{"compound": "first-formed intermediate in the aqueous reaction of H3PO4 with the SnO2 model cluster Sn(OH)3-OSn(OH)3 that cleaves the tin–oxygen bond", "system": "1 further explicit water, etchant at 1 mol/L, a path on which the metal first binds the new group; at this point: with the bond whole and a new group other than water on the metal", "method": "B3LYP-D4/C-PCM", "Sn-O bond distance (bond to the leaving group) [Å]": 1.973}
{"compound": "C (carbon)", "space_group": "Fd-3m", "system": "boron interstitial at the 30° Shockley partial, Burgers vector 1/6⟨112⟩, line along ⟨110⟩, glide plane (111), core structure: glide set, with its core atoms paired along the line, one defect per 10.1 Å of line", "method": "r2SCAN", "shortest interatomic distance to B at the core in charge state 0 [Å]": 1.59, "net atomic charge of B at the dislocation core from Löwdin population analysis, charge state 0 [e]": 0.02, "distance of the lowest-energy site from the dislocation core centre, charge state 0 [Å]": 1.7, "excess Voronoi cell volume in the defect-free core at its preferred segregation site (charge state 0) [%]": 5.8}
{"compound": "a-InGaZnO (In:Ga:Zn = 2:1:3)", "system": "Ga atom (bonded to 4 O at 1.85 to 1.89 Å), melt-quench model no. 3, without defects", "method": "r²SCAN with semicore states", "remark": "such values missed their lab check; a learned potential made the glass", "⁷¹Ga quadrupole coupling constant (C_Q) [MHz]": -17.9}
{"compound": "single Cr adatom on 1L h-BN", "method": "transition-state theory on r²SCAN+rVV10", "remark": "this method missed its lab check on barriers; the search for paths was incomplete; the prefactor is assumed, and may be tenfold off; only a scale, as the barrier is under 3 kT", "single-path hopping rate in the most favorable direction at 25 °C [s⁻¹]": 2.6e+12, "single-path hopping rate in the most favorable direction at 100 °C [s⁻¹]": 3.9e+12, "single-path hopping rate in the most favorable direction at 250 °C [s⁻¹]": 6.7e+12, "single-path hopping rate in the most favorable direction at 400 °C [s⁻¹]": 9.6e+12}
{"compound": "wurtzite aluminium nitride", "system": "Ca on the Al site adjacent to a H interstitial (Ca_Al–H_i), charge 0, Cs symmetry, local vibrational mode: the highest of 3, mainly a stretch of N-H", "method": "RPBE at r²SCAN's lattice", "mode frequency (harmonic) [cm-1]": 3267}
{"compound": "anatase (titanium(IV) oxide)", "system": "Mn on the Ti site (Mn_Ti), charge 0, spin 3/2, about D2d symmetry, nucleus: O with 1 Mn at 1.90 Å and 2 Ti at 1.93 to 1.99 Å, 1.9 Å from the atom with the most spin, mean of 4 alike", "method": "DD-PBE0 on HSE06 geometries", "¹⁷O hyperfine coupling (Axx + Ayy + Azz)/3 [MHz]": 0.26, "electron–nuclear dipolar coupling constant T for ¹⁷O (A∥ = A_iso + 2T) [MHz]": 2.58, "¹⁷O quadrupolar coupling constant CQ [MHz]": -3.79, "spin density integrated over the atom's Voronoi cell [electrons]": 0.018}
{"compound": "β-Si3N4(10-10) with 4.5 NH2 and 4.5 NH per nm²", "system": "band of the Si-N stretch of NH2 bonded to Si (mixed with the antisymmetric Si-N stretch of NH bonded to two Si; 4 modes per cell) at the reacting site before the step N-H* + Hf(NMe2)4 → N-Hf(NMe2)3* + HNMe2, 1.3 nm² cell", "method": "r²SCAN+rVV10", "remark": "not checked against measurements", "infrared intensity I⊥ (per cell, field perpendicular to the surface plane) [km/mol]": 140}
{"compound": "CCCH(O)O* → HCOO* + C2* on Ir(100)", "method": "harmonic transition-state theory on RPBE//rev-vdW-DF2", "log10 of the rate constant of the forward reaction in s⁻¹ at 200 °C": 12.8, "log10 of the rate constant of the forward reaction in s⁻¹ at 300 °C": 13.0, "log10 of the rate constant of the forward reaction in s⁻¹ at 400 °C": 13.1, "log10(k_rev/s⁻¹) at 300 °C, per site at unit coverages": 1.9}
{"compound": "wurtzite gallium mononitride", "space_group": "P6_3mc", "system": "As on the N site adjacent to As on the N site (As_N–As_N), spin-polarized, total moment 0 μB at charge state +2 and 1 μB at charge state +1", "method": "HISS", "remark": "this method missed its lab check", "trap level Et − Ev (2+/+) [eV]": 1.41, "trap depth Ec − Et (2+/+) [eV]": 2.65}
{"compound": "gas-phase reaction of CpMo(CO)2(allyl) with GeH4 to give CpMo(CO)2H and GeH3CH2CHCH2", "method": "r²SCAN-D4//ωB97X-D3(BJ)", "remark": "not checked against measurements", "298 K reaction enthalpy [kJ mol⁻¹]": 166.3}
{"compound": "HfO2 (hafnium(IV) oxide)", "space_group": "Pca2_1", "system": "Y on the Hf site adjacent to a H interstitial (Y_Hf–H_i), energetically preferred configuration in each charge state", "method": "r2SCAN", "remark": "one charge would lose its carrier to a band; not checked against measurements", "trap level Et − Ev (+/0) [eV]": -0.12, "pressure dependence of the (+1/0) level above EV, d(ET − EV)/dP [meV/GPa]": -5, "pressure coefficient of EC − ε(+1/0) [meV/GPa]": 16}
{"compound": "monoclinic ZrO2", "space_group": "P21/c", "system": "Tc on Zr's site, net spin 1 μB at charge +2 and 2 μB at charge +1", "method": "r2SCAN", "remark": "such barriers missed their lab check, and real ones can be far lower", "classical electron capture barrier at charge +2 from the configuration coordinate diagram [eV]": 1.81, "ΔEb for e⁻ capture (Marcus), initial charge state +2 [eV]": 2.02}
{"compound": "gas-phase dissociative electron attachment e⁻ + Pt(MeCp)Me2(NH2) → PtMe2(NH2)⁻ + MeCp", "method": "ωB97M-V//ωB97X-D3(BJ)", "remark": "not checked against measurements", "thermochemical threshold Eth(0 K) [eV]": 0.51}
{"compound": "gaseous Hf(EtCp)(NMe2)2", "system": "name: bis(dimethylamido)(ethylcyclopentadienyl)hafnium", "method": "G0W0@ωB97X-D3(BJ)//ωB97X-D3(BJ)", "remark": "not checked against measurements", "vertical ionization energy from occupied level 19 (counted from the HOMO, degenerate levels as one) [eV]": 17.9, "vertical ionization energy from occupied level 20 (counted from the HOMO, degenerate levels as one) [eV]": 19.6, "vertical ionization energy from occupied level 21 (counted from the HOMO, degenerate levels as one) [eV]": 20.3, "vertical ionization energy from occupied level 22 (counted from the HOMO, degenerate levels as one) [eV]": 22.4, "vertical ionization energy from occupied level 23 (counted from the HOMO, degenerate levels as one) [eV]": 24.6, "vertical ionization energy from occupied level 24 (counted from the HOMO, degenerate levels as one) [eV]": 26.7}
{"compound": "AlAs", "space_group": "F-43m", "system": "under a constant hydrostatic pressure of 8 GPa, in tension along [111], other stresses relaxed, stress and strain counted from the hydrostatic state", "method": "HSE06 on r²SCAN geometries", "remark": "on a coarse k-mesh that may miss the band edges", "band-gap energy at the highest point of the r2SCAN stress–strain curve [eV]": 0.00}
{"compound": "(101)-oriented alpha-cristobalite SiO2 with a silanol number of 4.9 OH/nm2 (all single silanols)", "system": "reaction Ta-O-H* + TiCl4 → Ta-O-TiCl3* + HCl (next cycle's ligand exchange; following O-H* + TaCl5 → O-TaCl4* + HCl and then O-TaCl4* + H2O → O-TaCl3(OH)* + HCl and then O-TaCl3(OH)* + H2O → O-TaCl2(OH)2* + HCl and then O-TaCl2(OH)2* + H2O → O-TaCl(OH)3* + HCl and then O-TaCl(OH)3* + H2O → O-Ta(OH)4* + HCl; the grafted Ta is bonded to one O and one OH of the surface), computational cell spanning 1.63 nm^2", "method": "transition-state theory on r²SCAN+rVV10", "remark": "this method missed its lab check on barriers", "log10(k/s⁻¹) from the adsorbed state at 100 °C": 2.6, "log10(k/s⁻¹) from the adsorbed state at 200 °C": 4.8, "log10(k/s⁻¹) from the adsorbed state at 300 °C": 6.3, "log10(k/s⁻¹) from the adsorbed state at 400 °C": 7.3}
{"compound": "sinoite (disilicon dinitride oxide)", "system": "Na interstitial (Na_i)", "method": "DD-RSH-CAM", "remark": "this charge state isn't settled", "nearest-neighbour distance dNN of Na (neighbour: O), charge -1 [Å]": 2.32}
{"compound": "C-type yttrium sesquioxide", "system": "N on the O site adjacent to N on the O site (N_O–N_O), charge -1, spin 1/2, about C2 symmetry, nucleus: Y with 2 N at 2.25 to 2.26 Å and 4 O at 2.30 to 2.35 Å, 2.25 Å from the atom with the most spin", "method": "r²SCAN on HSE06 geometries", "remark": "this charge is never the stable one; the isotropic part lacks core polarization", "A_iso(⁸⁹Y) [MHz]": 11.2, "anisotropic ⁸⁹Y hyperfine parameter b (A∥ = a + 2b) [MHz]": 0.18}
{"compound": "CsCl-type RuAl bicrystal with Co-for-Al substitution at its Σ5 (210)[001] symmetric tilt boundary", "system": "2.51 solute atoms/nm²", "method": "PBEsol", "remark": "the functionals differ on the solute's moment", "moment on the Co solute atom [μ_B]": 1.36}
{"compound": "the (40-41) twin boundary in WC-type WC", "method": "r²SCAN + Landauer transport", "remark": "this method missed its lab check on pure metals' clean boundaries; a lower structure may exist", "ASR (area-specific resistance) [fΩ m²]": 11.3, "average electron reflection coefficient [%]": 75.4, "Landauer G/A [×10¹⁵ S/m²]": 0.06657}
{"compound": "α-aluminum(III) oxide", "system": "Si on the Al site adjacent to Zr on the Al site (Si_Al–Zr_Al), charge +1, spin 1/2, about C1 symmetry, nucleus: Zr with 6 O at 1.99 to 2.19 Å, part of the defect and with the most spin", "method": "r²SCAN on HSE06 geometries", "remark": "this charge is never the stable one", "spin density integrated over the atom's Voronoi cell [electrons]": 0.679}
{"compound": "reaction Al(CH3CH(CH2)CH3)(hfac)* → Al(hfac)* + CH3CH(CH2)CH3* on Al/Cu-terminated η2-CuAl(001) (axes b < c < a)", "system": "hfac: hexafluoroacetylacetonate", "method": "rev-vdW-DF2", "breaking Al-C bond distance at the TS [Å]": 2.92, "rigid-slab imaginary frequency at the first-order saddle point, given as a positive number [cm-1]": 79, "net atomic Bader charges summed over the adsorbate in the transition state [e]": -1.71, "ZPE difference between transition state and initial state [eV]": -0.05}
{"compound": "elementary step SiCl2CH3* → SiClCH3* + Cl* at the Si/Ti-terminated (0001) surface of Ti5Si3", "method": "harmonic transition-state theory on rev-vdW-DF2", "remark": "this method missed its lab check on barriers; the program warned about an electronic state; no saddle was found on the path", "log10 of the rate constant of the forward reaction in s⁻¹ at 200 °C": 7.2, "log10 of the rate constant of the forward reaction in s⁻¹ at 300 °C": 8.5, "log10 of the rate constant of the forward reaction in s⁻¹ at 400 °C": 9.4, "log10(k_rev/s⁻¹) at 300 °C, per site at unit coverages": -1.8}
{"compound": "ZrSiO4 in the amorphous state", "system": "reaction Si-O + H2 → Si-H + H-O of one molecule with one Si-O bond, attack on Si with 4 O ligands, at one bond of length 1.59 Å selected for a low TS, leaving O attached to 1 Si and 1 Zr at 126° relative to the bond", "method": "transition-state theory on r²SCAN+rVV10", "remark": "not checked against measurements; a learned potential made the glass; other bonds change too; may be several orders of magnitude too high; the search is unsure in glasses with a metal; the highest of 2 saddles; the attacked bond doesn't fully break; no tunnelling or back reaction", "intrinsic rate constant at 25 °C with the molecule in place at the bond (log10 of the value in s⁻¹)": -11.5, "reaction rate per bond at 25 °C in equilibrium with a gas reservoir at 1 bar (log10 of the value in s⁻¹)": -19.8}